Simulation summary

r2SCAN+rVV10//rev-vdW-DF2 run on Cl-transfer step from adsorbed SiHCl₃ to the Rh(100) surface, SiHCl₃* → SiHCl₂* + Cl* (remark: not checked against measurements) finished: reaction energy for separately adsorbed reactants and products = -2.35 eV
DD-r2SCAN run on monoclinic hafnium dioxide [#14], defect pair of interstitial Li and Sn on the Hf site, net spin 0 μB at charge +1 and 1 μB at charge 0 (remark: one charge is never the lowest (negative U); the host also self-traps holes; such values missed their lab check) finished: luminescence band width at 0 K for capture of a hole by the defect with charge 0 = 0.61 eV
RPBE on r2SCAN geometries run on aluminium (Al) [#225], Ti diffusion via vacancies, on Al's site, paired with a vacancy of Al (remark: the same calculation in r2SCAN missed its lab check on differences between solutes) finished: activation energy of diffusion with equilibrium vacancies = 1.93 eV, extrinsic diffusion activation energy (fixed vacancy concentration) = 1.38 eV
r2SCAN+rVV10 run on monoclinic (P21/c) Hf0.5Zr0.5O2 with Eu on 12.5% of the cation sites and compensating vacancies on 3.12% of the O sites, stress-free, one quasi-random Hf14Zr14Eu4O62 cell finished: effective coordination number (ECN) of O = 3.3, mean bond length at O sites = 2.143 Å
LAK on r2SCAN geometries run on a-InGaZnO (In:Ga:Zn = 1:1:2), Zn atom (bonded to 4 O; 2.52 Å from the defect) at interstitial H (charge -1; as a hydroxyl; nearest metals Zn at 2.4 Å, Zn at 2.4 Å, Zn at 2.5 Å, Zn at 2.8 Å and In at 2.9 Å) (remark: such values missed their lab check; a learned potential made the glass; it may ionize in a larger cell; metals trap two of the electrons, and in HSE06 such forms are almost never as stable as charge +1; includes a lasting rearrangement of the glass; the sign means little, as η is near 1) finished: C_Q(⁶⁷Zn) = -18.1 MHz
rev-vdW-DF2//r2SCAN+rVV10 run on F-terminated m-HfO₂(1̄11) (18.3 F nm⁻²), reaction Hf* + 4 F* + CH3CN(g) → Hf vacancy + HfF4(CH3CN)(g) at a top Hf atom (originally bonded to 6 F; already out on the surface, 6.3 Å from its lattice site), in a rebuilt form of the surface, 1.31 nm² cell (remark: not checked against measurements; the surface has many rebuilt forms, and lower ones may exist; the surface is metastable, as it has a lower form) finished: energy of the overall reaction per atom removed = 1.27 eV
r2SCAN+rVV10 run on phosphosilicate glass with one P to eight Si (modelled as Si32P4O74), reaction P=O + HCl → P(Cl)-OH of one molecule with one P=O bond, at one 1.45 Å bond picked as typical, with the attacked P bonded to O at 1.45, O at 1.57, O at 1.57 and O at 1.58 Å, and the double bond's O to 1 P (remark: this method missed its lab check on reaction energies; the glass is a bond-switching model) finished: product-state energy with the free molecule plus empty glass as the zero of energy (negative = more stable) = 0.72 eV
r²SCAN run on Mo diffusion along the coincidence interface between Rh (111) and the Al-terminated (0001) face of α-Al₂O₃, matched at 3:1 surface cells, rotated by 30°, Al2O3 strained by -2.2% and -2.2% (remark: this method missed its lab check; an idealized interface; the cell's two interfaces act on each other across the thin layer) finished: migration energy of the Mo–vacancy pair on Rh sites along [1̄01] = 1.91 eV, migration energy of the Mo–vacancy pair on Rh sites along [12̄1] = 1.91 eV
HSE06 ΔSCF on r2SCAN+rVV10 geometries run on hydroxylated (0001) surface of α-Al₂O₃ with a bridging OH density of 15.3 nm⁻², C atom (in a molecule with no bond to the surface; bonded to 3 H and C; one of 2 alike) of intact adsorbed Hf(MeCp)2Me(OMe), coverage 0.73 per nm² (remark: its lab check passed, but had no case like this) finished: C 1s core ionization energy (relative to the vacuum level of the surface with no adsorbate, calibrated using one experimental peak) = 289.50 eV
r2SCAN+rVV10 run on short-circuited capacitor of tetragonal P4mm KNbO₃(001) with Ni-terminated NiAl(001) electrodes, 16 cation planes thick, ending in NbO2 below and KO above, CsCl-type NiAl strained to fit the film, abrupt single-domain model, polarized toward the top interface, reached by spontaneous reversal from the opposite polarity, planes counted from the interface that the polarization points away from (remark: not checked against measurements) finished: average cation Bader charge in cation layer 13 = 2.85 e, average cation Bader charge in cation layer 14 = 0.83 e, average cation Bader charge in cation layer 15 = 2.80 e, average cation Bader charge in cation layer 16 = 0.78 e
HSE06 on r2SCAN geometries run on a-InGaZnO (In:Ga:Zn = 1:3:2), O atom (bonded to 2 Ga and 1 Zn; 2.87 Å from the defect) at an O vacancy holding one H (charge +1; as H on metal; the missing O was bonded to 2 Ga and 1 Zn; nearest metals Ga at 1.8 Å, Ga at 1.9 Å, Zn at 2.2 Å, Ga at 2.9 Å and Zn at 3.4 Å) (remark: such values missed their lab check; a learned potential made the glass) finished: ¹⁷O QCC (C_Q) = 5.76 MHz
HSE06//r2SCAN+rVV10 run on (001) surface of monoclinic WO₃, bare at first, after ligand exchange of 2.8 O per nm² at a ratio of 2 F per O, reaction O(surface) + F2(g) → 2 F(surface) + 1/2 O2(g), 1.08 nm² cell (remark: not checked against measurements) finished: coverage-averaged reaction energy, 0 → this coverage = -3.71 eV
ωB97X-D3(BJ) run on transition state of the gas-phase ligand exchange Cu(hfac)(vtms) + BH3 → CuH(vtms) + BH2OC(CF3)(CHC(CF3)(O)), singlet path, step 2 of 2; hfac: hexafluoroacetylacetonate, vtms: vinyltrimethylsilane, SiC5H12 finished: boron–oxygen distance for the bond that the reaction forms = 1.49 Å, MBO of the B–O bond that forms in the reaction = 0.88
r2SCAN+rVV10 run on lone V ad-atom on Mo(100) (remark: this method missed its lab check on metal adatoms; the slab's magnetism may be an artefact) finished: Ead, free-atom reference (negative for exothermic adsorption) = -4.818 eV
r2SCAN+rVV10 run on layered hexagonal AlN co-doped with 8.33 cat% Be and 8.33 cat% Hf, held flat, stress-free, one quasi-random Al40Be4Hf4N48 cell finished: effective coordination number (ECN) of N = 4.4, mean bond length at N sites = 1.944 Å
PBEsol on r2SCAN+rVV10 geometries run on ferroelectric Pca2_1 Hf₀.₅Zr₀.₅O₂(001) film sandwiched between W(110) electrodes under short-circuit conditions, 8 cation planes thick, ordered alloy, bcc W strained to fit the film, abrupt single-domain model, polarization counted from cubic fluorite, polarized from bottom to top, with one added H atom between cation planes 2 and 3 from the bottom, one per 79 Å², neutral cell (remark: not checked against measurements) finished: added-H formation energy with H₂ at 0 K as reference, no corrections = 0.93 eV
r2SCAN with HSE06 band edges run on ordered Ga₀.₂₅Al₀.₇₅P [#215], As on the Ga site, an ordered alloy finished: 0–0 transition energy for hole capture starting from charge state 0 = 1.30 eV, lattice reorganization energy λ (h⁺ capture, initial q = 0) = 0.18 eV, ⟨ħω⟩ (h⁺ capture, initial q = 0) = 41 meV, lower bound on the Huang–Rhys factor S for hole capture in charge state 0 = 4.3, classical NMP hole-capture barrier (initial charge state 0) = 1.79 eV, luminescence band width at 300 K for capture of a hole by the defect with charge 0 = 0.25 eV
optB88-vdW on rev-vdW-DF2 geometries run on bare Nb(110) substrate, ordered monolayer of the carboxylic acid C5H10O2 (R-COOH → RCOO* + ½ H2, R = butyl), 4.34 molecules per nm², 1 per cell (remark: not checked against measurements; a carboxylate has bent over, and binds through its carbon too) finished: average reaction energy per adsorbate (uncoated surface and gas as reference, negative = favourable) = -3.57 eV
r2SCAN+rVV10 run on OH- and H-passivated Si(100)-2×1 (one of each per dimer, OH lining one side of the row and H the other), surface Si atom (bonded to O and 2 Si, and to O of the adsorbate; 1.5 Å below the adsorbate-free surface's top heavy atom) beside reacted SO2 (inserted into a surface Si-Si bond), coverage 0.85 per nm² (remark: the surface is metastable, as it has a lower form; other products may be lower) finished: r(Si-O) = 1.65 Å, d_min(Si–Si) = 2.34 Å, longest Si–Si bond length = 2.35 Å, Si–O bond length to the adsorbate = 1.69 Å
transition-state theory on r2SCAN+rVV10 run on GeSe (amorphous), reaction Ge-Ge + CH3OH → Ge-OCH3 + H-Ge of one molecule with one Ge-Ge bond, at one 2.47 Å bond picked as typical, with the attacked Ge bonded to 2 Se and 2 Ge, and the leaving Ge to 2 Se and 2 Ge at angles of 91°, 102° and 151° to the bond (remark: not checked against measurements; a learned potential made the glass; no tunnelling or back reaction) finished: log10 of the pre-exponential factor in s⁻¹ at 900 °C, including the zero-point contribution = 13.1
r²SCAN run on C [Fd-3m], Al on C's site next to interstitial H, net spin 0 μB at charge 0 and 1 μB at charge -1 (remark: the pair isn't bound at some charges; one vibration describes it poorly; from an extrapolated curve; such values missed their lab check) finished: Huang–Rhys factor S for relaxation in charge state -1 from the geometry of charge state 0 = 23
rev-vdW-DF2 run on acac* + N₂H₄* → Hacac* + NH₂NH* on Pt(111), Hacac: acetylacetone (enol), acac: acetylacetonate (remark: not checked against measurements) finished: reaction energy for separately adsorbed reactants and products = -0.33 eV
r²SCAN run on layered hexagonal (held flat) AlN with As on 2.08% of the anion sites, stress-free, Al48N47As cell (remark: not checked against measurements) finished: lattice constant a = 3.309 Å, c lattice parameter = 4.194 Å
HISS run on interstitial H in amorphous In2O3 (in cells of 150 atoms) (remark: a learned potential made the glass; not checked against measurements) finished: sample-to-sample standard deviation of the transition level ε(+1/-1) between the lowest-energy sites of the respective charge states, with only the hydride counted at q = -1 = 0.09 eV